DFT results

Calculations on acac adsorbed on Al/Ru-terminated RuAl(110) (acac: acetylacetonate) with optB88-vdW//rev-vdW-DF2 (remark: the same calculation in rev-vdW-DF2 missed its lab check) yield a formation energy (gas-phase references: CH4, H2O, H2) of 3.27 eV.
Calculations on V_O near the a-SiO2/1L-MoS2 interface (a-SiO2, distance to interface 1: 6.1 Å, site coordination: 2 Si, E_F = E_VBM(ML MoS2), reference: O2 molecule) with HISS (remark: one site in one model; not checked against measurements) yield a ΔE_f, charge state +2 of 5.11 eV, a ΔE_f, charge state +1 of 5.87 eV and a ΔE_f, charge state 0 of 6.06 eV.
Calculations on SiH3SiH2 on the (0001) surface of ruthenium precovered with 11.8 fluorine atoms per nm² (lateral cell area: 1.02 nm²) with r²SCAN+rVV10//rev-vdW-DF2 (remark: the same calculation in rev-vdW-DF2 missed its lab check on clean surfaces; an adsorbed state may be short-lived) yield a formation energy with SiH4(g) and H2(g) as reference states of -1.54 eV.
Calculations on an extra oxygen atom in an interstitial position near the Al2O3/SiC(0001) boundary (4H polytype) (0.4 Å into the amorphous Al2O3 from interface 2, the C face, (000-1), of 4H-SiC against Al2O3, bonded to 3 Si at charge +2, bonded to 2 Al + 1 C at charge -2, Fermi level at the VBM of 4H-SiC, against O2 molecules) with HISS (remark: one site in one model; includes a wider rearrangement of the stack; the defect moves or rebonds away from this site; its depth differs with its charge; not checked against measurements) yield a ΔE_f, charge state +2 of -5.51 eV and a ΔE_f, charge state +1 of -3.27 eV.